r2SCAN+rVV10 gives monoclinic NdNbO₄(22-1) on orthorhombic La₃TaO₇(110) a W_sep of 1.53 J/m2, a minimum distance across the interface d_min of 2.35 angstrom and an interface dipole potential of 1.17 eV.

r2SCAN+rVV10 with HSE06 band edges gives the cubic InSb(110)/cubic TiCoSb(110) interface a valence band step from TiCoSb to InSb of 0.182 eV and a conduction band step from TiCoSb to InSb of -1.13 eV.

r2SCAN with hybrid band edges gives amorphous La₀.₈Si₀.₂O₁.₃₇N₀.₁₅ on 4H-SiC (remark: a learned potential made the glass) a ΔE_v (barrier for holes) of 0.768 eV.

r2SCAN+rVV10 with HSE06 band edges gives F-43m CdS(110) on P-4m2 HgCdTe2(100) [zincblende (110)] a valence band step from HgCdTe₂ to CdS of -1.01 eV and a conduction band step from HgCdTe₂ to CdS of 0.670 eV.

r2SCAN+rVV10 with HSE06 band edges predicts that a bilayer with MoTeSe on top of PtTe₂ (remark: this method failed a lab check: barrier for holes) has a valence band step from MoTeSe to PtTe₂ of 1.12 eV.

r2SCAN+rVV10 gives the Tl(0001)/ML MoSSe (Se side down) junction a work per unit area to rigidly separate the interface of 0.462 J/m2, an interlayer spacing at the contact of 3.19 angstrom, a WF of the contact of 3.56 eV and a sheet-induced vacuum level shift of 1.27 eV.

r2SCAN+rVV10 with HSE06 band edges gives a cubic HoS(100) contact on triclinic HfZrO₄(101) [baddeleyite (-101)] (remark: this method failed a lab check: a barrier's change between two metals on one substrate; 4f levels left out) an electron Schottky barrier of 0.435 eV and a hole Schottky barrier of 4.93 eV.

r2SCAN+rVV10 predicts that Pm-3m LuPd(100) on Fm-3m CaO(100) (remark: this method failed a lab check: work of separation) has a W_sep of 1.64 J/m2.